Simulation summary

DFT (r2SCAN) gives Ti<sub>3</sub>RuZn<sub>2</sub> (space group No. 123) (under uniaxial strain of +1% in the [001] direction) a mean transverse strain of -0.315 %.

hybrid DFT (HSE06) predicts that sodium indate (NaInO<sub>2</sub>) (space group No. 166) (under uniaxial strain of -0.8% in the [1-100] direction) has a mean transverse strain of 0.190 %.

DFT (r2SCAN) predicts that Ti4ZnRh (space group P4/nmm) (-1.5% uniaxial strain along [110]) has a mean transverse strain of 0.565 %.

DFT-PBEsol gives Fe<sub>2</sub>Co<sub>3</sub>Pt (space group No. 164) (under uniaxial strain of -2.4% in the [0001] direction) a mean transverse strain of 0.521 %.